Calculated properties

Within DFT (r2SCAN), a (11-20) thin film of VCrRbCl6 (≈9-Å-thick layer) is found to have a maximum local spin moment of 3.150 Bohr magnetons. Within hybrid DFT (HSE06), Pt3CoZr2Si4 in P-4m2 (remark: doubtful) is found to have a maximum local spin moment of 1.417 Bohr magnetons. Within DFT (r2SCAN), mercury at the aluminum position in AlGa2AsSe3 in Cm (1 out of 6) (remark: doubtful: the run may have ended in a false, metastable or unconverged electronic or spin state) is found to have a maximum local spin moment of 0.125 Bohr magnetons. VZnLa2O6 in R-3 was studied in DFT (r2SCAN), where its maximum local spin moment equals 0.834 Bohr magnetons. Within TM, H4CoO2Br2 in C2/m is found to have a maximum local spin moment of 2.576 Bohr magnetons. Within HISS, a (110) film of ZrCu2In (about 9 Å thick, with Co for the outermost Cu) (remark: doubtful) is found to have a maximum local spin moment of 1.856 Bohr magnetons. Within hybrid DFT (HSE06), the (001) face of MnCu4Se4 in I-42m (5.6 Å thick film) is found to have a maximum local spin moment of 4.093 Bohr magnetons. Within DFT (r2SCAN), Sb substituting for V in Cs2VF6 in Fm-3m (1 in 4) (remark: doubtful: the run may have ended in a false, metastable or unconverged electronic or spin state) is found to have a maximum local spin moment of 1.118 Bohr magnetons.